Computed values

At the HSE06 level, VTiSi4 in C2/m, No. 12 (remark: doubtful: it includes the strain energy of another functional's geometry) shows a formation energy of -0.5 eV per atom.
At the PBEsol+SOC level, Zr in Fm-3m, No. 225 shows a density of states within about 0.2 eV of the Fermi level of 1.429 states/eV per atom and a mean Fermi velocity of 5.059 10⁵ m/s.
At the r²SCAN level, the point defect Pt_Au in GaCu2AuSc4 in R-3m, No. 166 (1-in-4 replacement) shows a lattice constant a of 4.660 Å, a lattice constant c of 22.89 Å, a mean distance from the doped site to its 8 nearest neighbours of 2.811 Å and a change in volume per atom of -0.622 %.
At the r²SCAN level, the point defect Mo_Fe in L12 Pd3Fe (1-in-8 replacement) shows a lattice constant a of 3.868 Å, a mean distance from the doped site to its 12 nearest neighbours of 2.735 Å and a change in volume per atom of 0.597 %.